{"compound": "gas-phase reaction SiH3(OEt) → SiH2(OEt) + H", "method": "a collision-limit estimate on CCSD(T)//PBE0-D3(BJ)", "remark": "not checked against measurements", "log10(k∞,max/s⁻¹) at 200 °C": -25.7, "log10(k∞,max/s⁻¹) at 300 °C": -18.2, "log10(k∞,max/s⁻¹) at 400 °C": -13.0}
{"compound": "aqueous [In(C2F3O2)(H2O)5]²⁺", "system": "octahedral, singlet, ligand bound by 1 carboxyl O; ligand, in any protonation state: trifluoroacetate", "method": "B3LYP-D4/C-PCM with no outer waters", "internuclear distance between the most positively charged H and the O bonded to it [Å]": 0.974, "E_ZPE [kJ/mol]": 400.7, "ligancy of In": 6}
{"compound": "the intermediate in the aqueous cleavage of the Ge-Si bond of Ge(SiH3)(OH)2-SiH3 (a cluster model of SiGe) by NH3", "system": "3 further explicit waters, etchant at 1 mol/L, direct path with no adduct; at this point: with the bond broken and a new group on the center", "method": "ωB97M-V/SMD//B3LYP-D4", "partial charge on the central Ge from IAO population analysis [e]": 1.27, "partial charge on the leaving silicon from intrinsic atomic orbital analysis [e]": -0.26, "new-bond Ge–N Wiberg index": 0.59}
{"compound": "the reaction SiClN(C(CH3)(NCH3))(CH3)* → Me-amd* + SiCl* on Si-terminated CoSi2(111)", "system": "Me-amd: N,N'-dimethylacetamidinate", "method": "harmonic transition-state theory on r2SCAN+rVV10//rev-vdW-DF2", "remark": "the same calculation in rev-vdW-DF2 missed its lab check on barriers", "log10(kf/s⁻¹) at 200 °C": -0.1, "log10(kf/s⁻¹) at 300 °C": 2.1, "log10(kf/s⁻¹) at 400 °C": 3.7, "log10 of the reverse rate constant in s⁻¹ at 300 °C, per site at unit coverages": 1.5}
{"compound": "bond scission of adsorbed AlHCl that gives AlCl* and H* on cobalt (0001)", "method": "harmonic transition-state theory on optB88-vdW//rev-vdW-DF2", "remark": "the same calculation in rev-vdW-DF2 missed its lab check on barriers; the saddle is mainly another motion than the bond's breaking", "log10(kf/s⁻¹) at 200 °C": 10.8, "log10(kf/s⁻¹) at 300 °C": 11.2, "log10(kf/s⁻¹) at 400 °C": 11.4, "log10 of the reverse rate constant in s⁻¹ at 300 °C, per site at unit coverages": 4.8}
{"compound": "B out-diffusion at the Al/Sc-terminated Al3Sc(111) surface", "system": "B areal density 1.1 nm⁻², from the energetically preferred site 2.15–4.3 Å below the surface to that in the top 2.15 Å", "method": "r2SCAN+rVV10 + harmonic transition-state theory on rescaled rev-vdW-DF2 geometries and vibrations", "remark": "not checked against measurements; a host atom moved far off its site", "decimal logarithm of the rate constant k in reciprocal seconds at 200 °C": -4.5, "decimal logarithm of the rate constant k in reciprocal seconds at 300 °C": -1.5, "decimal logarithm of the rate constant k in reciprocal seconds at 400 °C": 0.6}
{"compound": "amorphous In2O3", "system": "O atom (bonded to 3 In; 3.67 Å from the defect) at interstitial H (charge +1; as a hydroxyl; nearest metals In at 2.6 Å, In at 2.6 Å, In at 2.9 Å, In at 3.0 Å and In at 3.2 Å)", "method": "HSE06 on r2SCAN geometries", "remark": "such values missed their lab check; a learned potential made the glass; the sign means little, as η is near 1", "¹⁷O quadrupole coupling constant (C_Q) [MHz]": -4.26}
{"compound": "baddeleyite-type hafnium oxide", "system": "F at an interstitial site (F_{i}), spin magnetic moments of 2 and 1 μB in charge states +1 and 0, respectively, metastable in charge state +1", "method": "DD-r2SCAN", "remark": "the same atoms are lower as another defect; the host itself traps this carrier about as well", "E(+/0) - E_VBM [eV]": 0.80, "E_CBM - E(+/0) [eV]": 5.78}
{"compound": "InGaZnO4 with an amorphous structure", "system": "Ga atom (bonded to 4 O; 3.01 Å from the defect) at an O vacancy (charge 0; the missing O was bonded to 2 In and 2 Zn; nearest metals In at 1.7 Å, Zn at 1.8 Å, In at 2.4 Å, Ga at 3.0 Å and Zn at 3.5 Å)", "method": "r2SCAN meta-GGA", "remark": "not checked against measurements; a learned potential made the glass; includes a lasting rearrangement of the glass; with the core hole its sign may differ", "Ga 1s XPS binding energy shift (initial-state approximation) referenced to the mean of all Ga sites in the defect-free film [eV]": 0.14, "Ga 1s BE shift (initial state only, same atom, defective minus pristine) [eV]": -0.05}
{"compound": "lanthanum disilicide", "space_group": "I41/amd, #141", "system": "vacancy-mediated Si self-diffusion jump, hop length 2.34 Å, hop vector (0, 0, -0.17) in units of the lattice vectors a, b, c", "method": "r2SCAN meta-GGA", "remark": "not checked against measurements", "saddle-point energy relative to the initial state [eV]": 0.64}
{"compound": "clean, distorted cubic TaN(100) surface", "system": "surface Ta atom (bonded to 5 N, and to C of the adsorbate; 0.6 Å below the adsorbate-free surface's top heavy atom; one of 2 alike) beside intact adsorbed acetylacetone (enol), surface concentration Γ = 0.65 nm⁻²", "method": "RPBE ΔSCF on r2SCAN+rVV10 geometries", "remark": "its lab check passed, but had no case like this; the thin slab distorts; the surface is metastable, as it has a lower form; the slab is probably too thin, so it may be 0.4 eV off; at best metastable, as a reacted form is lower", "Ta 4f7/2 chemical shift referenced to the substrate's own Ta 4f7/2 line [eV]": -0.26}
{"compound": "amorphous mixed oxide of indium, gallium and zinc in the atomic proportions 2:2:1", "system": "O atom (bonded to 1 In, 1 Ga and 1 Zn; 2.11 Å from the defect) at interstitial H (charge -1; as a hydroxyl; nearest metals Zn at 2.4 Å, Zn at 2.5 Å, In at 2.8 Å, In at 2.9 Å and In at 2.9 Å)", "method": "HSE06 on r2SCAN geometries", "remark": "such values missed their lab check; a learned potential made the glass; metals trap two of the electrons, and in HSE06 such forms are almost never as stable as charge +1; includes a lasting rearrangement of the glass", "¹⁷O quadrupole coupling constant (C_Q) [MHz]": 5.30}